Calculated properties

YBiO3 (space group R-3), (0001) surface, 19.7 Å film / MS1 (remark: doubtful: it includes the strain energy of another functional's geometry) / surface energy: 1.1 J/m²
monoclinic TlHClBr (space group Cm, No. 8), (010) face, 10.0 Å thick layer / PBEsol / surface energy: 0.1 J/m²
ZnBi2O6 (space group P-31m), (10-10) surface, 9.5 Å film / r2SCAN / surface energy: 1.6 J/m²
TlNi3O6 (space group C2/m), (010) surface, 16.9 Å film / PBEsol (remark: doubtful) / surface energy: 1.1 J/m²
tetragonal BiAgOSe (space group P4/nmm, No. 129), (101) face, 7.3 Å thick layer / r2SCAN / surface energy: 0.6 J/m²
CaScSe2 (space group P4/mmm), (110) surface, 14.0 Å film / r2SCAN+rVV10 (remark: doubtful: it includes the strain energy of another functional's geometry) / surface energy: 0.6 J/m²
rhombohedral TlKI2 (space group R-3m, No. 166), (11-20) face, 9.8 Å thick layer / MACE-MPA-0 (machine-learned potential) / surface energy: 0.1 J/m²
orthorhombic Bi2MgSr2 (space group Cmc21, No. 36), (110) face, 14.1 Å thick layer / PET-MAD-S 1.6 (machine-learned potential) / surface energy: 0.8 J/m²
ZrTiGeSi3 (space group C2), (100) surface, 4.3 Å film / r2SCAN+rVV10 (remark: doubtful: it includes the strain energy of another functional's geometry) / surface energy: 1.6 J/m²
YWN3 (space group Cmcm), (001) surface, 12.0 Å film / PET-OMAD-S (machine-learned potential) / surface energy: 1.2 J/m²
hexagonal Al3PdCa3Ge2 (space group P-62m, No. 189), (10-10) face, 18.0 Å thick layer / r2SCAN+SOC (remark: doubtful: it includes the strain energy of another functional's geometry) / surface energy: 1.1 J/m²
PtGe2 (space group Fm-3m), (110) surface, 10.6 Å film / PBEsol / surface energy: 0.9 J/m²
tetragonal Al4Ni3Rh (space group P4/mmm, No. 123), (110) face, 8.2 Å thick layer / HSE06 (remark: doubtful: it includes the strain energy of another functional's geometry) / surface energy: 1.8 J/m²
trigonal Zn6RhY2 (space group P-3m1, No. 164), (11-20) face, 5.6 Å thick layer / HSE12s (remark: doubtful: it includes the strain energy of another functional's geometry) / surface energy: 1.2 J/m²
tetragonal Ta3Ge2 (space group P4/mbm, No. 127), (100) face, 3.4 Å thick layer / PET-MAD-S 1.6 (machine-learned potential) / surface energy: 2.4 J/m²
hexagonal NiScLaP2 (space group P63mc, No. 186), (10-10) face, 3.5 Å thick layer / r2SCAN+rVV10 (remark: doubtful: it includes the strain energy of another functional's geometry) / surface energy: 1.7 J/m²
hexagonal Al3Ir (space group P63/mmc, No. 194), (0001) face, 15.5 Å thick layer / r2SCAN+rVV10 (remark: doubtful: it includes the strain energy of another functional's geometry) / surface energy: 1.7 J/m²
cubic RuSeTe (space group P213, No. 198), (001) face, 12.3 Å thick layer / PBEsol / surface energy: 1.1 J/m²
tetragonal Zn2ZrSc (space group P4/mmm, No. 123), (110) face, 11.5 Å thick layer / PBEsol / surface energy: 1.6 J/m²
monoclinic Sn4Au2Pd (space group C2/m, No. 12), (010) face, 10.4 Å thick layer / r2SCAN+SOC (remark: doubtful: it includes the strain energy of another functional's geometry) / surface energy: 0.9 J/m²
tetragonal AgPd3Hf2 (space group P4mm, No. 99), (110) face, 9.7 Å thick layer / r2SCAN / surface energy: 1.7 J/m²
tetragonal Tb2O2Te (space group I4/mmm, No. 139), (101) face, 7.4 Å thick layer / SevenNet-l3i5 (machine-learned potential) / surface energy: 0.8 J/m²
tetragonal PtTe (space group P42/mmc, No. 131), (101) face, 13.6 Å thick layer / LDA (remark: doubtful: it includes the strain energy of another functional's geometry) / surface energy: 0.6 J/m²
MnSn (space group P6/mmm), (10-10) surface, 12.3 Å film / HISS (remark: doubtful: it includes the strain energy of another functional's geometry) / surface energy: 0.4 J/m²